Simulation summary

Formula; Space group; Case; Method; Remark; Result
Zn2PN3; Cmc21; Ge substituting for P, 1 in 6; GAM; doubtful: the moment doesn't fit the electron count, so bands are partly filled on this k-mesh; "net spin magnetisation per cell 0.532 Bohr magnetons; largest local magnetic moment (spin contribution) 0.059 Bohr magnetons"
TaTiCoRu₅; Pm; -; r2SCAN+rVV10; doubtful: it includes the strain energy of another functional's geometry; formation energy -0.14 eV atom⁻¹
ordered ZnSn₀.₅Ge₀.₅S₃; R3; -; HSE06+D3; -; V/N 20.3 Å3/atom
ordered MoS₁.₇₅Te₀.₂₅; Cm; neutral antisite Te on the S sublattice (TeS) (site 5 of 7), 24-atom cell; DD-PBE0; -; "theoretical widest band gap in the vicinity of the Fermi level 1.088 eV; theoretical HOMO-LUMO energy gap ΔE_HL 1.088 eV"
InAl₅As₅Sb; Pm; neutral Sb self-interstitial (Sbᵢ), 24-atom cell; DFT-r2SCAN; -; theoretical HOMO-LUMO energy gap ΔE_HL 0.000 eV
cadmium(II) bromide; R3̄m; 2D sheet, 3 layers; HSE12s; -; "theoretical smallest direct gap 4.371 eV; direction-averaged hole mass m_h (harmonic mean) 1.179 m_0"
Nb₅Se₄; I4/m; -; MACE-MPA-0 (machine-learned potential); -; V/N 19.0 Å3/atom
Mg2LaPd2; I4/mmm; Ce substituting for La, 1 in 5; DFT-PBEsol; -; substitution energy E_sub 0.69 eV
Mg₂BiPO₆; Cmcm; substitutional As impurity at the P site (AsP), 1 in 4; DFT-HSE06; -; "unit-cell edge length a 7.839 Å; lattice parameter b 12.07 Å; unit-cell parameter c 5.308 Å; mean dopant–neighbour distance over the 4 closest atoms 1.672 Å; volume change per atom 1.548 %"
thortveitite-type indium pyrosilicate; -; substitutional S impurity at the O site (SO) (site 3 of 3), 1 in 28; HISS; doubtful: the cell isn't fully relaxed; "theoretical widest band gap in the vicinity of the Fermi level 4.700 eV; theoretical HOMO-LUMO energy gap ΔE_HL 4.700 eV"
Sr₂CuNi₃Sb₄; P4̄m2; neutral interstitial C (Cᵢ), 30-atom cell; DFT-PBEsol; -; density of electronic states g(E) within roughly 0.4 eV on either side of the Fermi level 0.440 states/eV per atom
aluminium arsenide; -; neutral missing Al atom (VAl), 54-atom cell, As-rich; DFT-r2SCAN; doubtful; formation energy 3.20 eV
Y₃Sc₇; C2/m; (010) facet, 4.7 Å film; DFT-HSE06; -; theoretical energy band gap 0.00 eV
Sc₃In₂Te₆; C2/m; (110) facet, 11.9 Å film; PET-OMat-S (machine-learned potential); -; surface energy 0.31 J/m²
TaW₃S₄Se₄; Pm; substitutional Nb impurity at the W site (NbW) (site 3 of 3), 1 in 6; r2SCAN+rVV10; -; substitution energy E_sub -1.00 eV
Cd2SSe; I212121; -; DFT-PBEsol; -; "theoretical widest band gap in the vicinity of the Fermi level 0.707 eV; theoretical HOMO-LUMO energy gap ΔE_HL 0.707 eV"